Calculated properties

r2SCAN with semicore states gives a Ga atom (bonded to 6 O at 1.88 to 2.10 Å) in amorphous In-Ga-O with In:Ga = 1:5 (quenched sample no. 4, free of defects) (remark: such values missed their lab check; a learned potential made the glass) a ⁷¹Ga quadrupole coupling C_Q (eQV_zz/h) of 11.4 MHz.
HSE06 on r2SCAN geometries predicts that a Ga atom (bonded to 4 O; 3.51 Å from the defect) at an O vacancy (charge 0; the missing O was bonded to 2 Ga and 1 Zn; nearest metals Ga at 1.4 Å, Ga at 1.7 Å, Zn at 2.3 Å, Ga at 3.1 Å and Ga at 3.1 Å) in amorphous Ga-Zn-O with Ga:Zn = 2:1 (remark: such values missed their lab check; a learned potential made the glass) has a ⁷¹Ga quadrupole coupling C_Q (eQV_zz/h) of 16.9 MHz.
LAK on r2SCAN geometries gives a Ga atom (bonded to 4 O; 3.88 Å from the defect) at an O vacancy (charge 0; the missing O was bonded to 3 Ga; nearest metals Ga at 1.5 Å, In at 2.2 Å, Ga at 2.8 Å, Ga at 2.9 Å and Ga at 3.4 Å) in amorphous In-Ga oxide (In:Ga = 1:2) (remark: such values missed their lab check; a learned potential made the glass) a ⁷¹Ga quadrupole coupling C_Q (eQV_zz/h) of 23.5 MHz.
HSE06 on r2SCAN geometries predicts that a Ga atom (with a share of the trapped electrons; neighbours O at 1.84, 1.90 and 1.91 Å; nearest metal Ga at 2.43 Å; 4.59 Å from the defect) at an O vacancy holding one H (charge -1; as H on metal; the missing O was bonded to 2 In and 1 Ga; nearest metals In at 1.6 Å, Ga at 2.4 Å, In at 2.4 Å, Ga at 2.8 Å and Zn at 3.1 Å) in amorphous In-Ga-Zn-O (In:Ga:Zn = 2:3:1) (remark: such values missed their lab check; a learned potential made the glass; metals trap two of the electrons, and in HSE06 such forms are almost never as stable as charge +1) has a ⁷¹Ga quadrupole coupling C_Q (eQV_zz/h) of -30.3 MHz and a η_Q of 0.24.
LAK on r2SCAN geometries gives a Ga atom (bonded to 5 O; to 4 O without the defect; 2.39 Å from the defect) at interstitial H (charge -1; as a hydroxyl; nearest metals Ga at 2.4 Å, Ga at 2.5 Å, Ga at 2.8 Å, Ga at 3.0 Å and Ga at 3.0 Å) in amorphous Ga₂O₃ (a-Ga₂O₃) (remark: such values missed their lab check; a learned potential made the glass; metals trap two of the electrons; includes a lasting rearrangement of the glass) a ⁷¹Ga quadrupole coupling C_Q (eQV_zz/h) of 17.7 MHz.
r2SCAN meta-GGA predicts that a Ga atom (bonded to 4 O; to 5 O without the defect; 2.19 Å from the defect) at an O vacancy (charge 0; the missing O was bonded to 2 Ga and 1 Zn; nearest metals Ga at 1.6 Å, Zn at 1.7 Å, Ga at 2.2 Å, Ga at 2.6 Å and In at 3.3 Å) in amorphous In-Ga-Zn oxide (In:Ga:Zn = 1:4:1) (remark: such values missed their lab check; a learned potential made the glass) has a ⁷¹Ga quadrupole coupling C_Q (eQV_zz/h) of 21.3 MHz and a η_Q of 0.44.
LAK on r2SCAN geometries predicts that a Ga atom (bonded to 4 O; 3.41 Å from the defect) at an O vacancy holding two H (charge +2; as one H on metal and a hydroxyl; the missing O was bonded to 2 Ga and 1 Zn; nearest metals Ga at 1.8 Å, Ga at 2.1 Å, Zn at 2.5 Å, Ga at 2.9 Å and Ga at 3.1 Å) in amorphous Ga-Zn oxide (Ga:Zn = 5:1) (remark: such values missed their lab check; a learned potential made the glass; the sign means little, as η is near 1) has a ⁷¹Ga quadrupole coupling C_Q (eQV_zz/h) of -23.0 MHz.
LAK on r2SCAN geometries gives a Ga atom (bonded to 4 O; 3.22 Å from the defect) at interstitial H (charge -1; as H on metal; nearest metals Zn at 1.7 Å, Zn at 1.7 Å, Zn at 2.8 Å, Zn at 3.1 Å and Ga at 3.2 Å) in amorphous Ga-Zn oxide (Ga:Zn = 1:1) (remark: such values missed their lab check; a learned potential made the glass; usually not the lowest form at this charge; the sign means little, as η is near 1) a ⁷¹Ga quadrupole coupling C_Q (eQV_zz/h) of -15.8 MHz.